First-principles data

## fcc calcium (space group Fm-3m), -2% uniaxial deformation along [001]
SevenNet-0 (machine-learned potential) results
E_strain: 0.633 meV/atom
σ (uniaxial, tension positive): -0.237 GPa

## In2GaAlN4 (space group Cm), +2% uniaxial strain along [100], other dimensions held
HSE06@PBE results
calculated direct band gap: 1.611 eV